Computed values

Compound, Space group, Functional, Debye temperature derived from elastic moduli [K]
CdIn2SnO6, #146, DFT-PBEsol, 395.3
ZrNbC, #160, DFT-PBEsol, 333.1
GeAl2O4, #40, MACE-MPA-0 (machine-learned potential), 438.7
CuCd2GaTe4, I-4, DFT-PBEsol, 191.7
La2LuAlS6, #146, DFT-PBEsol, 258.4
Ba2CaTaSe6, C2/m, DFT-PBEsol, 192.2
PtAuIn, #74, DFT-PBEsol, 232.9
lanthanum aluminum oxide (LaAlO3), #11, DFT-PBEsol, 473.7
Nb2RuCu, P4/mmm, HISS, 337.4
aluminium arsenate (AlAsO4), #65, DFT-PBEsol, 854.2
Ba2LuZrO6, #12, DFT-PBEsol, 334.5
Ca4Pt, #10, DFT-PBEsol, 157.1